Compound; Space group; Theory; Remark; Result
GdICl₂; P2₁/m, No. 11; DFT (r2SCAN); the magnetic order is undecided; "largest atomic moment 6.98 μB; magnetisation 0.68 T; lead of parallel spins over the best other order 0.0 meV per magnetic atom"
Zr₃TiN₄; Pm3̄m, No. 221; DFT (r2SCAN); -; "largest atomic moment 0.47 μB; magnetisation 0.00 T; size of the spin polarisation at Fermi level 0.00 %; lead of parallel spins over the best other order -23 meV per magnetic atom"